Calculated properties

compound & symmetry & case & method & remark & result \\
\hline
gaseous BMe(NEtMe) & - & name: (ethylmethylamido)(methyl)boron & binary-encounter-Bethe (BEB) theory on G0W0 levels//ωB97X-D3(BJ) & this method missed its lab check & σ$_{max}$ (total electron-impact ionization) 16.7 Å² \\
P21/c monoclinic phase of ZrO$_{2}$ with Ga dopants on 3.12% of cation sites and V co-dopants on 3.12% & - & fully relaxed, single Zr$_{30}$GaVO$_{64}$ SQS & LDA & not checked against measurements & orientationally averaged ε$_{∞}$ 5.45 \\
adsorbate-free RuO$_{2}$(110) & - & ordered monolayer of the phosphonic acid C8H19O3P (R-PO(OH)2 → RPO3H* + H*, R = octyl, H* on a surface anion), grafting density 2.55 molecules/nm², 1 per simulation cell & rev-vdW-DF2 & not checked against measurements; r2SCAN+rVV10's magnetism here may be an artefact; without spin, though the layer may be magnetic & energy change per molecule on reaction of the gas with the uncoated surface (negative if energy is released) -4.11 eV; area-normalised energy of reaction between the uncoated substrate and the vapour (negative when exothermic) -10.5 eV/nm² \\
Ru & P63/mmc & ordered alloy with Zn on 1 of 16 Ru sites, neutral Ru15Zn cell of symmetry P-6m2, in tension along [0001], other stresses relaxed & r2SCAN & run without spin, though a magnetic state lies lower at the highest stress & spacing of the Ru-Ru neighbours stretched most by the load at 0% strain in tension 2.640 Å; spacing of the Ru-Ru neighbours stretched most by the load at 1% strain in tension 2.656 Å; spacing of the Ru-Ru neighbours stretched most by the load at 2.5% strain in tension 2.682 Å; spacing of the Ru-Ru neighbours stretched most by the load at 5% strain in tension 2.731 Å; spacing of the Ru-Ru neighbours stretched most by the load at 7.5% strain in tension 2.807 Å; spacing of the Ru-Ru neighbours stretched most by the load at 10% strain in tension 2.921 Å \\
Si0.5Ge0.5(100), with OH on each dimer's Si and H on its Ge, on alternate sides of the row & - & F atom (bonded to Cl; accepting an H bond from O; one of 3 alike) of intact adsorbed ClF3, coverage 0.82 per nm² & r2SCAN ΔSCF on r2SCAN+rVV10 geometries & not checked against measurements; one random arrangement of the alloy; at best metastable, as a reacted form is lower; less sure, as electrons probably drifted into a level that the hole pulls down & core-level F 1s binding-energy shift relative to F bonded to Cl in gaseous ClF$_{3}$, a mean over 3 such atoms -4.92 eV; core-hole screening (final-state) term of the F 1s shift relative to F bonded to Cl in gaseous ClF$_{3}$, a 3-atom average -2.76 eV \\
Si (silicon) & Fd$\bar{3}$m, no. 227 & Te_Si at a 60-degree perfect dislocation, Burgers vector 1/2⟨110⟩, line along ⟨110⟩, glide plane (111), core structure: glide set, with a 5/7 ring and its core atoms paired along the line, one defect per 15.4 Å of line & r2SCAN & not checked against measurements & (+2/+1) transition level above the bulk valence band maximum for the defect in bulk material 0.42 eV; (+1/0) transition level above the bulk valence band maximum for the defect in bulk material 0.67 eV \\
monoclinic gallium oxide & - & Ti$_\text{Ga}$–C$_\text{O}$, charge 0, spin 1/2, on the Ga site with 6 O at a mean 2.00 Å and the O site with 3 Ga at a mean 1.87 Å, about Cs symmetry, nucleus: O with 3 Ga at 1.87 to 2.08 Å and 1 Ti at 2.14 Å, 2.86 Å from the atom with the most spin, mean of 2 alike & HSE06 & this charge is never the stable one & ¹⁷O isotropic hyperfine coupling constant -3.94 MHz; axial component of the ¹⁷O hyperfine tensor, (A∥ − A$_{iso}$)/2 -1.84 MHz; e²qQ/h for ¹⁷O -2.57 MHz; asymmetry parameter η 0.54; ∫(ρ↑ − ρ↓) dV over the atom's Voronoi cell 0.010 electrons; site-projected net spin of p character (PAW sphere) 0.006 electrons \\
monoclinic zirconia & - & Ti$_\text{Zr}$–Mg$_\text{Zr}$, charge -1, spin 1/2, about C1 symmetry, nucleus: Zr with 7 O at 2.06 to 2.26 Å, 2.26 Å from the atom with the most spin & DD-PBE0 on HSE06 geometries & this charge is never the stable one; the isotropic part is numerically unsure by about 3 MHz; the isotropic part lacks core polarization & ⁹¹Zr Fermi contact term A$_{iso}$ 9.63 MHz \\